At the DD-r2SCAN level, Ti on Hf's site next to interstitial O in monoclinic HfO2 (space group P21/c) (in its lowest form at each charge) (remark: the supercell may bias an open shell's anisotropy; not checked against measurements) shows a slope of the formation energy with tensile biaxial strain in the (001) plane (charge +1, Fermi level at the valence band top) of 85 meV/% and a slope of the formation energy with tensile strain under uniaxial stress along [100] (charge +1, Fermi level at the valence band top) of 2 meV/%.
At the DFT-HSE06 level, interstitial Fe in α-quartz SiO2 (space group P3221) (in its lowest form at each charge) (remark: the supercell may bias an open shell's anisotropy; not checked against measurements) shows a slope of the formation energy with tensile biaxial strain in the (001) plane (charge +1, Fermi level at the valence band top) of -55 meV/%, a slope of the formation energy with tensile strain under uniaxial stress along [100] (charge +1, Fermi level at the valence band top, minimum over orientations) of -43 meV/% and a slope of the formation energy with tensile strain under uniaxial stress along [100] (charge +1, Fermi level at the valence band top, maximum over orientations) of -17 meV/%.
According to DFT-r2SCAN, ruthenium incorporated on the tin sublattice (RuSn) in rutile SnO₂ (space group P4₂/mnm) (minimum-energy configuration at every charge state) (remark: the supercell may bias an open shell's anisotropy; not checked against measurements) has a slope of the formation energy with tensile biaxial strain in the (001) plane (charge +1, Fermi level at the valence band top) of 74 meV/% and a slope of the formation energy with tensile strain under uniaxial stress along [100] (charge +1, Fermi level at the valence band top) of 15 meV/%.
According to DD-r2SCAN, manganese incorporated on the hafnium sublattice (MnHf) in zircon-type HfSiO₄ (minimum-energy configuration at every charge state) (remark: the supercell may bias an open shell's anisotropy; not checked against measurements) has a slope of the formation energy with tensile biaxial strain in the (001) plane (charge -2, Fermi level at the valence band top) of -74 meV/% and a slope of the formation energy with tensile strain under uniaxial stress along [100] (charge -2, Fermi level at the valence band top) of -35 meV/%.
At the DFT-r2SCAN level, interstitial Co in alpha-Al2O3 (space group R-3c) (in its lowest form at each charge) (remark: the supercell may bias an open shell's anisotropy; not checked against measurements) shows a slope of the formation energy with tensile biaxial strain in the (001) plane (charge +2, Fermi level at the valence band top) of -8 meV/% and a slope of the formation energy with tensile strain under uniaxial stress along [100] (charge +2, Fermi level at the valence band top) of -3 meV/%.
According to DD-r2SCAN, gold incorporated on the hafnium sublattice (AuHf) in monoclinic ZrHfO₄ (space group Pc) (atomically ordered alloy, global-minimum geometry for each charge state q) (remark: the supercell may bias an open shell's anisotropy; not checked against measurements) has a slope of the formation energy with tensile biaxial strain in the (001) plane (charge 0) of 15 meV/% and a slope of the formation energy with tensile strain under uniaxial stress along [100] (charge 0) of -18 meV/%.
According to DD-r2SCAN, manganese incorporated on the indium sublattice (MnIn) in bixbyite In₂O₃ (space group Ia3̄) (minimum-energy configuration at every charge state) (remark: the supercell may bias an open shell's anisotropy; not checked against measurements) has a slope of the formation energy with tensile biaxial strain in the (001) plane (charge 0, minimum over orientations) of 54 meV/%, a slope of the formation energy with tensile biaxial strain in the (001) plane (charge 0, maximum over orientations) of 73 meV/%, a slope of the formation energy with tensile strain under uniaxial stress along [110] (charge 0, minimum over orientations) of -25 meV/% and a slope of the formation energy with tensile strain under uniaxial stress along [110] (charge 0, maximum over orientations) of 72 meV/%.
According to DFT-r2SCAN, ruthenium incorporated on the germanium sublattice (RuGe) in rutile GeO₂ (minimum-energy configuration at every charge state) (remark: the supercell may bias an open shell's anisotropy; not checked against measurements) has a slope of the formation energy with tensile biaxial strain in the (001) plane (charge 0) of -33 meV/% and a slope of the formation energy with tensile strain under uniaxial stress along [100] (charge 0) of -9 meV/%.